crystal	space group	case	theory	remark	result
(NH2 + H)/AlN(10-10) at full coverage (one NH2 atop each surface Al, one H atop each surface N)	-	band of the N-H stretch of weakly hydrogen-bonded NH bonded to three Al (2 modes per cell) at the reacting site before the step N-H* + HfCl4 → N-HfCl3* + HCl, cell covering 0.9 square nanometres	HSE06-D3(BJ)	-	average length of the bonds undergoing the stretching vibration 1.026 Å
Mo(110), with half a layer of O in threefold hollows (2×1)	-	Mo atom (bonded to 2 O and 2 Cl, and to O and Mo of the surface) of intact adsorbed MoO2Cl2, coverage 0.89 per nm²	PBEsol ΔSCF on r2SCAN+rVV10 geometries	its lab check passed, but had no case like this; partly dissociated, with a bond stretched by over 18%; less sure for a transition metal in a compound	Mo 3d5/2 XPS peak position on a Fermi-referenced binding-energy scale calibrated with one measured line 229.63 eV; Mo 3d5/2 binding energy shift relative to the substrate peak 1.74 eV
In–La pair (neutral atoms, isolated)	-	spin-polarized (unrestricted), lowest state found	scalar-relativistic PBE0	unlike r2SCAN's	number of excess majority-spin electrons at a distance of 0.6 Å 4
BuSH adsorbed on bare NiSi(010), in the setting Pnma, whose b is the shortest axis	-	coverage 0.89 × 10¹⁴ cm⁻², molecular state	vdW-DF2	the thin slab distorts; the surface is metastable, as it has a lower form; at best metastable, as a reacted form is lower in r2SCAN+rVV10	shortest S(adsorbate)-Ni(surface) bond length 2.47 Å
L12 VRh3	-	-	RPBE + Boltzmann transport	the same calculation in r2SCAN missed its lab check	phonon contribution to the electrical resistivity at 295 K 12.0 uOhm cm; phonon contribution to the electrical resistivity at 373 K 15.4 uOhm cm; phonon contribution to the electrical resistivity at 673 K 28.4 uOhm cm
In-Zn-O in the amorphous phase (In:Zn at. ratio 1:3)	-	O atom (bonded to 2 In and 2 Zn at 1.98 to 2.18 Å), defect-free, melt-quenched sample 2	r²SCAN	such values missed their lab check; a learned potential made the glass	oxygen-17 quadrupolar coupling C_Q 3.23 MHz; quadrupole asymmetry parameter η 0.60
Al3Sc	-	(112) slab, L12 structure, unreconstructed, vicinal to (111), second lowest-energy edge termination in PBEsol at midway chemical potentials, whose least coordinated atom is Al with 7 neighbours, with 0.33 fewer Sc atoms per period than the crystal and its terraces would have	r2SCAN+rVV10 on rescaled PBEsol geometries	not checked against measurements	surface formation energy (chemical potentials midway between the pure elements' limits) 1.80 J/m^2
reduced-density amorphous InGaZnO4 (ρ = 5.53 g cm⁻³)	-	O atom (bonded to 1 In, 1 Ga and 1 Zn; 2.81 Å from the defect) at an O vacancy holding one H (charge +1; as H on metal; the missing O was bonded to 2 In and 1 Zn; nearest metals In at 2.1 Å, In at 2.1 Å, Zn at 2.7 Å, Zn at 3.6 Å and Zn at 3.6 Å)	LAK on r2SCAN geometries	such values missed their lab check; a learned potential made the glass	oxygen-17 quadrupolar coupling C_Q 4.93 MHz
bare (100) face of TiN	-	inhibitor layer of N,N-dimethylaniline (bound by PhNMe2 → C8H10N* + ½ H2), cell footprint 1.78 nm²	r2SCAN+rVV10	this method missed its lab check on layers' densities and losses; its electronic state is in doubt	stepwise reaction energy per added molecule for a coverage increase from 0 to 0.6 molecules/nm² -0.61 eV; stepwise reaction energy per added molecule for a coverage increase from 0.6 to 1.1 molecules/nm² -0.83 eV; stepwise reaction energy per added molecule for a coverage increase from 1.1 to 1.7 molecules/nm² -0.88 eV; stepwise reaction energy per added molecule for a coverage increase from 1.7 to 2.2 molecules/nm² -1.06 eV; stepwise reaction energy per added molecule for a coverage increase from 2.2 to 2.8 molecules/nm² 1.18 eV
amorphous HfO2 surface with an OH density of 6.7 nm⁻²	-	reaction SiMe2(tBu)(NMe2) → SiMe2(tBu)* + NMe2* (with further changes of bonds; SiMe2(tBu)(NMe2) = (tert-butyl)(dimethylamino)dimethylsilane), cell footprint 1.19 nm²	r2SCAN+rVV10	one patch of a glass that a learned potential made	Bader charge of the reacting Hf atom at the transition state 2.71 e; Bader charge of the reacting O atom at the transition state -1.41 e; Bader charge of the reacting Si atom at the transition state 2.94 e; Bader charge of the reacting N atom at the transition state -1.33 e
Al(OiPr)3 adsorbed on hydroxylated α-Al2O3(0001), with 15.3 bridging OH per nm²	-	coverage 0.73 × 10¹⁴ cm⁻², molecular state	RPBE-D3//r2SCAN+rVV10	not checked against measurements; counts from the monomer, though the vapour can be largely dimers	ΔE_ads (negative means binding) -2.77 eV
amorphous indium gallium zinc oxide with an atomic ratio of In:Ga:Zn = 1:2:1	-	Ga atom (neighbours O at 1.83, 1.86 and 1.87 Å; nearest metal Zn at 2.91 Å; 1.9 Å from the defect) with the most spin in its sphere at an O vacancy (charge +1; the missing O was bonded to 2 Ga and 1 Zn; nearest metals Zn at 1.8 Å, Ga at 1.9 Å, Ga at 2.3 Å, Ga at 2.9 Å and Ga at 3.6 Å)	HSE06 on r2SCAN geometries	not checked against measurements; a learned potential made the glass; this method's Ga and In couplings were 30 to 70% too small in two measured radicals; the isotropic part lacks core polarization; this form is never the stable one in HSE06	isotropic component of the ⁶⁹Ga hyperfine coupling tensor 1988 MHz; smallest-magnitude principal value of the ⁶⁹Ga hyperfine tensor 1913 MHz; ⁶⁹Ga HFC tensor principal value of intermediate magnitude 1916 MHz; ⁶⁹Ga HFC tensor principal value of greatest magnitude 2135 MHz
amorphous form of Ga2O3	-	Ga atom (bonded to 4 O at 1.83 to 1.85 Å), defect-free, melt-quenched sample 4	HSE06 on r2SCAN geometries	such values missed their lab check; a learned potential made the glass	⁷¹Ga quadrupole coupling constant (C_Q) 9.0 MHz
gaseous WSF3⁻	-	singlet, anion of: trifluorosulfidotungsten	ωB97M-V//ωB97X-D3(BJ)	-	relative electronic energy of the triplet (singlet = 0) 0.24 eV
the gas-phase dissociation HNO3⁻ (much stretched) → NO2 + OH⁻	-	parent molecule: nitric acid	ωB97M-V//ωB97X-D3(BJ)	not checked against measurements	dissociation energy at 0 K 1.19 eV
ordered Hf0.5Zr0.5O2	Pc	N at an interstitial site (N_i), polar orthorhombic phase, Hf and Zr in alternate (001) planes, charge 0, spin 1/2, about C1 symmetry, nucleus: O with 2 Zr at 2.01 to 2.22 Å and 1 Hf at 2.14 Å, 2.53 Å from the atom with the most spin	DD-PBE0 on HSE06 geometries	the sign means little, as η is near 1	eQV_zz/h at the ¹⁷O nucleus 1.57 MHz
amorphous form of In2O3	-	In atom (neighbours O at 2.08, 2.13, 2.15, 2.18 and 2.20 Å; nearest metal In at 3.25 Å; 2.57 Å from the defect) at interstitial H (charge +1; as a hydroxyl; nearest metals In at 2.6 Å, In at 2.6 Å, In at 2.7 Å, In at 3.1 Å and In at 3.3 Å)	LAK on r2SCAN geometries	such values missed their lab check, which had only other elements; a learned potential made the glass	quadrupole coupling constant C_Q of ¹¹⁵In 275 MHz; quadrupole asymmetry parameter η 0.34
β-Si3N4(0001) with NH2 and NH coverages of 6.0 and 6.0 nm⁻²	-	etch step (*N)2(*NH)Si(OCH3) + HF(g) + H2O(g) → (*N)2SiF(OCH3)···*NH2 + H2O(g) (HF adding across the Si-N back bond (to *NH), with H2O as the proton's relay), computational cell spanning 1.50 nm² in the surface plane	transition-state theory on rev-vdW-DF2//r2SCAN+rVV10	r2SCAN+rVV10 missed its lab check on barriers; the products lie above the transition state	decadic logarithm of the barrier-crossing rate constant in s⁻¹ from the adsorbed state at 25 °C -6.7; decadic logarithm of the barrier-crossing rate constant in s⁻¹ from the adsorbed state at 250 °C 1.4; decadic logarithm of the barrier-crossing rate constant in s⁻¹ from the adsorbed state at 600 °C 5.6
W (110), bare	-	(cyclopentadienyl)tris(dimethylamido)hafnium adsorbed on a full inhibitor layer of hexanethiol (bound by HexSH → C6H13S* + ½ H2; 6.1 per nm²), less one molecule per cell,, cell footprint 1.48 nm², gas pressure set to 10 Pa	transition-state theory on r2SCAN+rVV10	not checked against measurements; the reference layer relaxed to a lower form; with estimated vibrations	log10 θ_mol,eq (fractional, non-reactive) at 250 °C -8.7
Hf(MeCp)2Me(OMe) adsorbed on bare Ru(0001)	-	coverage 0.63 × 10¹⁴ cm⁻², molecular state	r2SCAN+rVV10	this method missed its lab check; partly dissociated, with a bond stretched by over 18%; at best metastable, as a reacted form is lower in r2SCAN+rVV10	ΔE_ads (negative means binding) -2.23 eV
gas-phase dissociation SiMe3(nPr) → SiMe2(nPr) + CH3	-	-	ωB97M-V//ωB97X-D3(BJ)	not checked against measurements	bond strength (BDE, 0 K) 4.04 eV
NbC	Fm-3m	Co on Nb's site	r²SCAN	not checked against measurements	E_sol(Co), μ_Co = E_bulk(Co), μ_Nb = E_bulk(Nb) 3.55 eV
polar orthorhombic Hf0.5Zr0.5O2 (space group 29) with cation-site Al at 6.25% and compensating O vacancies on 1.56% of the O sublattice	-	(111) layer under equibiaxial strain of -2%, one Hf15Zr15Al2O63 special quasi-random cell, domain-wall-free switching through Pbcm with oxygen displaced across the cation layers	r2SCAN+rVV10	not checked against measurements; the polar phase is strongly distorted	activation barrier for ferroelectric switching 131.1 meV per formula unit; energy difference between the reversed and initial states at fixed dopant positions 15.4 meV per formula unit; spontaneous polarization Ps (half the switched charge along c) 77.8 μC/cm2; out-of-plane spontaneous polarization 46.9 μC/cm2
Mn_6 cluster on the clean GaN(10-10) surface	-	most stable configuration found, no reaction with the surface	PBEsol	the same calculation in r2SCAN+rVV10 missed its lab check; a larger cell may hold a lower, longer shape; the flat form isn't level	average adatom–adatom binding energy per atom of the cluster, isolated-adatom reference (positive = attractive) 0.63 eV; energy to remove one atom from the cluster as an isolated adatom 0.52 eV; average binding energy per atom of the supported cluster, free-atom reference (positive = bound) 3.14 eV; reaction energy for dissociation into adsorbed fragments of 4 and 2 atoms 0.99 eV; reaction energy for dissociation into adsorbed fragments of 3 and 3 atoms 2.21 eV